First-principles data

[HSE06 on r²SCAN+rVV10 geometries] isolated TiO2(112) slab of 6 cation layers cleaved from bulk anatase (I41/amd), each surface carrying 1 added HCl per 29 Å² (remark: not checked against measurements; sensitive to the arrangement of H; the k-mesh can miss a band edge): E_vac − E_CBM(bulk) averaged over both faces = 5.84 eV
[HSE06] interstitial H in amorphous In-Ga-Zn oxide (In:Ga:Zn = 2:1:1), 171-atom sample no. 8, Fermi level at the conduction band minimum, against ½H2 (remark: a learned potential made the glass; not checked against measurements): formation energy E^f[X^q] of the lowest-energy site, q = +1 = -1.45 eV, minimum formation energy across sites in the -1 charge state, excluding non-hydride configurations at -1 = 0.88 eV
[r²SCAN-D4/SMD//B3LYP-D4] Ge-Si bond oxidation in SiGe (modeled as a Ge(GeH3)(SiH3)(OH)-SiH3 cluster) by peracetic acid (PAA) in aqueous solution, extra explicit H2O: 3, etchant: 1 mol/L, reaction type: multistep oxidation (remark: this method missed its lab check; ωB97M-V's barriers for Ge and SiGe are far above those from measured etch rates): Gibbs energy of activation at 25 °C taken as the largest increase from the reactants or any preceding minimum = 70.7 kJ mol⁻¹, log10 of the per-bond transition state theory rate in s⁻¹ at 25 °C in 1 M etchant = 0.4
[r²SCAN] trigonal lanthana (La2O3) (P-3m1, No. 164), A-type structure, in shear on (11-20) along [0001], other stresses relaxed (remark: not checked against measurements; the indices depend on the axes' setting, which may be turned 180° about c from the usual one): engineering shear strain γm corresponding to the stress maximum = 35 %
[ωB97M-V//r²SCAN+rVV10] a-Al2O3 with a surface OH coverage of 7.2 per nm², reaction [C6H5N]H* + Mo(NtBu)2(NMe2)2 → [C6H5N]Mo(NtBu)2(NMe2)* + HNMe2 (Mo(NtBu)2(NMe2)2 = bis(tert-butylimido)bis(dimethylamido)molybdenum) at a full inhibitor layer of aniline (bound by aniline + OH* → C6H6N* + H2O; 4.5 per nm²), less one molecule per cell,, cell footprint 1.11 nm² (remark: not checked against measurements; crowded by its periodic images; one patch of a glass that a learned potential made; the slab has a lower form): Ea from the adsorbed state = 2.39 eV
[scalar-relativistic MP2] isolated S⁰–Cd⁰ atom pair, most stable electronic state found, E = 0 for the dissociated atoms (remark: not checked against measurements): interaction energy ΔE_int at 0.6 Å = 819.5 eV, interaction energy ΔE_int at 0.7 Å = 498.5 eV, interaction energy ΔE_int at 0.8 Å = 296.7 eV, interaction energy ΔE_int at 0.9 Å = 178.7 eV, interaction energy ΔE_int at 1 Å = 110.6 eV, interaction energy ΔE_int at 1.1 Å = 70.25 eV
[rev-vdW-DF2] Ni(PF3) adsorbed on Ni-terminated δ-Ni2Si(100) (axes b < a < c): nearest-neighbour Ni_ads–Si_surf distance = 2.34 Å, minimum Ni-Ni bond length between adsorbate and surface = 2.39 Å, Ni–P bond length in the adsorbate = 2.07 Å, F–P bond length in the adsorbate = 1.58 Å
[rev-vdW-DF2] CH3CHC(O)CHCCHC/Ru(0001) (remark: this method missed its lab check): formation energy taking CH4(g), H2O(g) and H2(g) as reference states = 5.79 eV
[ωB97M-V/SMD//B3LYP-D4] the second transition state in the aqueous cleavage of the Si-O bond of Si((CH2)3NH2)(OH)2-OSiH3 (a cluster model of a low-k film or a silane's monolayer) by F⁻, 3 further explicit waters, etchant at 1 mol/L, associative path; at this point: Si-O breaks: Wiberg bond index (WBI) for the Si-O bond to the departing group = 0.22, intrinsic atomic orbital (IAO) charge on the Si center = 1.82 e, leaving-oxygen IAO charge = -1.04 e
[r²SCAN] 3C-SiC (F-43m) with In on 3.7% of the Si sites (1.8×10²¹ cm⁻³), periodic array of neutral dopants, at the undoped r2SCAN lattice, no spin-orbit coupling (remark: not checked against measurements; its carriers are neither clearly free nor bound; the valence band edge is ill-defined): calculated mean energy of the in-gap dopant band (minority spin, VBM = 0) = 0.22 eV, calculated minimum energy E_min of the impurity-derived minority-spin gap states (vs. VBM) = -0.06 eV, calculated energy above Ev of the top of the minority-spin impurity band in the band gap = 0.47 eV, minority-spin (↓) in-gap IB filling = 54 %, percentage indium character of the dopant-induced in-gap band in the minority spin channel = 15 %, contribution from the neighbours of In to the impurity band in the band gap (minority spin) = 35 %
[r²SCAN+rVV10] B3 (zinc blende) AlN containing 6.25 at.% substitutional Be (cation-site basis) and 2.08% compensating V_N (N-site basis), σ = 0, single SQS configuration, Al45Be3N47 (remark: the same calculation in HSE06 missed its lab check): calculated Eg (counting any defect levels) = 2.11 eV
[r²SCAN ΔSCF on r²SCAN+rVV10 geometries] Si3N4(0001) (β phase, NH2: 6.0 nm⁻², NH: 6.0 nm⁻²), Ir atom (in C10H14IrO4; bonded to 4 O, and to 2 N of the surface) of the adsorbed product of the step N-H* + Ir(acac)3 → N-Ir(acac)2* + Hacac, θ = 0.67 nm⁻² (remark: not checked against measurements; the product may have lower forms; less sure for a transition metal in a compound): core-level Ir 4f7/2 binding-energy shift (relative to Ir bonded to 6 O in gaseous Ir(acac)3) = -1.02 eV, initial-state part of the Ir 4f7/2 shift (relative to Ir bonded to 6 O in gaseous Ir(acac)3) = -0.20 eV, final-state (screening) part of the Ir 4f7/2 shift (relative to Ir bonded to 6 O in gaseous Ir(acac)3) = -0.82 eV
[r²SCAN + a Boltzmann size-effect model] CsCl-type PdCu, (111)-oriented single crystal, current in the (111) plane at 90° to [10-1], completely diffuse boundary scattering at the surfaces (remark: not checked against measurements; its bulk resistivity comes from a calculation that missed its lab check): electrical resistivity at T = 295 K for a square cross-section interconnect line with 5 nm width = 21.5 μΩ-cm, electrical resistivity at T = 295 K for a square cross-section interconnect line with 10 nm width = 12.8 μΩ-cm, electrical resistivity at T = 295 K for a square cross-section interconnect line with 20 nm width = 8.32 μΩ-cm
[PBEsol on rescaled r²SCAN geometries] cubic molybdenum (Mo) (Im-3m, No. 229), F-O complex (off-center substitutional F at the Mo site, interstitial O), 108-atom host supercell (remark: not checked against measurements; may include binding to the vacancy beside F; the interaction reaches far, so further shells and periodic images may matter): Eb of the most stable configuration found (Eb > 0 for attraction) = 2.657 eV
[rev-vdW-DF2//r²SCAN+rVV10] dried non-crystalline SiO2 featuring exposed, strained Si sites and free OH groups at an areal density of 1.4 nm⁻², reaction O-H* + Ge2H6 → O-GeH3* + GeH4, cell footprint 1.45 nm² (remark: not checked against measurements; one patch of a glass that a learned potential made; the slab has a lower form): ΔE, separated reactants → adsorbed products = -0.26 eV, reaction energy between isolated reactants and isolated products = -0.03 eV, by-product desorption energy = 0.23 eV
[r²SCAN] N_O defect in a-Ga-Zn-O (Ga/Zn = 5/1), at the position of a host O atom formerly bound to Ga (1.85 Å), Ga (1.85 Å) and Ga (1.89 Å) (remark: a learned potential made the glass; not checked against measurements, and a related check on crystals missed; one site in one model): transition level ε(+1/-1) measured from the VBM = 1.23 eV
[r²SCAN+rVV10 on rescaled r²SCAN geometries] cubic Mo3Al (Pm-3n, No. 223), F bound to the Mo vacancy, F adjacent to 1 Al and 2 Mo (remark: not checked against measurements): vacancy trapping energy of interstitial fluorine neglecting zero-point energy (positive when trapping is favorable) = 3.19 eV, Eb(F–vacancy) for interstitial F (positive = bound, incl. r²SCAN ZPE) = 3.23 eV
[r²SCAN] single Hf adatom on D022-Al3Hf(112) with Al termination, most stable of the surface-atom displacements tried in the original surface cell (remark: not checked against measurements; its lowest form is Hf on Al's site plus Al adatom; uses lower magnetic states in which it wasn't relaxed): effective energy of formation at 300 °C with respect to the bulk stoichiometric crystal = 1.57 eV
[ωB97M-V//ωB97X-D3(BJ)] gaseous InF2Cl, name: chlorodifluoroindium: energy change on structural relaxation of the cation after vertical ionization = -0.80 eV, anion energy change on optimisation from the neutral molecule's geometry = -1.19 eV
[r²SCAN+rVV10 on rev-vdW-DF2 geometries] bare Cu(111) substrate, ordered monolayer of the amine C8H19N (R-NH2 → RNH2*, R = octyl), grafting density 5.21 molecules/nm², 2 per simulation cell (remark: not checked against measurements): φ (uncoated substrate) = 4.95 eV
[HISS] near-interface Si dangling bond with three Si neighbours in ZrO2/SiO2/Si(001), in the silicon layer, 0.7 Å away from interface 4 with SiO2, bottom (001) face (remark: one site in one model; the same calculation in HSE06 failed its lab check): U_eff (q = 0) = 1.10 eV
[r²SCAN+rVV10//rev-vdW-DF2] AlH(CH3)2Cl(a) → AlH(CH3)Cl(a) + CH3(a), Al3Sc(111), Al/Sc termination (remark: this method puts whole depositions too far uphill): reaction energy for separately adsorbed reactants and products = -0.03 eV
[r²SCAN] a-In-Zn-O (cation ratio In:Zn = 5:1), O atom (bonded to 3 In and 1 Zn; 3.49 Å from the defect) at an O vacancy (charge +2; the missing O was bonded to 4 In and 1 Zn; nearest metals Zn at 2.2 Å, In at 2.5 Å, In at 2.6 Å, In at 2.7 Å and In at 2.8 Å) (remark: such values missed their lab check; a learned potential made the glass): ¹⁷O C_Q = -3.17 MHz, asymmetry ηQ of the quadrupole coupling tensor = 0.67
[HISS] monoclinic HfO2 (P21/c), P on O's site, on the O site with 3 Hf neighbours at a mean 2.08 Å, net spin 0 μB at charge +7 and 1 μB at charge +6 (remark: it has rearranged away from the named sites; one charge is never the lowest (negative U); an unsure charge correction; this method missed its lab check): transition level ε(+7/+6) measured from the VBM = 3.49 eV, transition level ε(+7/+6) measured down from the CBM = 3.08 eV
[harmonic transition-state theory on optB88-vdW//rev-vdW-DF2] hydrogen loss from the Cp ligand on Hf/N-terminated HfN(100) (C₅H₅* → cyclo[CCHCHCHCH]* + H*) (remark: the same calculation in rev-vdW-DF2 missed its lab check on barriers; the program warned about an electronic state): 200 °C forward rate constant, log10(k/s⁻¹) = -3.1, 300 °C forward rate constant, log10(k/s⁻¹) = -0.5, 400 °C forward rate constant, log10(k/s⁻¹) = 1.4, log10 of the reverse reaction rate per site in s⁻¹ at unit coverages and 300 °C = 0.7
[LDA] Si-substituted Hf0.5Zr0.5O2 with the tetragonal P42/nmc structure and an Si cation fraction of 6.25%, in-plane lattice fixed to the polar phase's (001) plane at -2% biaxial strain, most stable orientation of this phase, one Hf15Zr15Si2O64 special quasirandom structure (remark: not checked against measurements; the tetragonal cell is distorted, and is tetragonal only on average): calculated Eg (counting any defect levels) = 4.07 eV
[RPBE] IrAl (Pm-3m), Co on Al's site: Co defect site moment along the supercell's total magnetic moment = 1.77 Bohr magnetons
[r²SCAN] N vacancy in a stack of monoclinic HfO2(010) between TiN(001) electrodes with 3.7 more O per nm², outermost electrode layer at interface 1, site coordinated by 5 Ti, 9.4×10¹³ cm⁻² (remark: one site in one model; not checked against measurements): E_f at the electrode's EF (N2 molecule reference) = 2.71 eV
[HSE06-D3//r²SCAN+rVV10] ZnEt2 adsorbed on hydroxylated wurtzite ZnO(0001), with 5.6 bridging OH per nm², coverage 0.92 per nm², reacted: split into ZnC2H5 (on O) and C2H5 (on Zn), 1 Zn-C bond opened (remark: not checked against measurements; the slab has an unscreened polarization field; other products may be lower): reactive adsorption energy E_ads vs. gas-phase adsorbate (more negative = stronger binding) = -2.00 eV
[PBE0-D3(BJ) on r²SCAN+rVV10 geometries] amorphous SiN:H containing 20 at.% hydrogen (modeled as Si44N62H26), one Xe atom, passing through the bottleneck of one cell (ring of 7 Si and 7 N), centred 1.71 Å from the nearest atom of the undeformed glass, tightest contact Xe to H at 2.51 Å (remark: not checked against measurements; the glass is a bond-switching model; bonds of the glass change): permeation energy barrier ΔE_perm (top of the easiest pathway through the glass, with the free gas as zero) = 5.40 eV, energy barrier for diffusion along the easiest path through the glass (highest point minus lowest-energy site) = 4.37 eV
[rev-vdW-DF2] SiFCH3* → SiCH3* + F* step on ruthenium/silicon-terminated CsCl-type RuSi(110) (remark: not checked against measurements): reaction energy for separately adsorbed reactants and products = 0.71 eV
[r²SCAN] amorphous Ga-Zn oxide (Ga:Zn = 1:1), O atom (bonded to 2 Ga and 2 Zn; 3.48 Å from the defect) at interstitial H (charge -1; as a hydroxyl; nearest metals Ga at 2.4 Å, Ga at 2.5 Å, Zn at 2.5 Å, Ga at 2.7 Å and Ga at 2.9 Å) (remark: such values missed their lab check; a learned potential made the glass; metals trap two of the electrons, and in HSE06 such forms are almost never as stable as charge +1; includes a lasting rearrangement of the glass): ¹⁷O C_Q = -4.15 MHz, asymmetry ηQ of the quadrupole coupling tensor = 0.87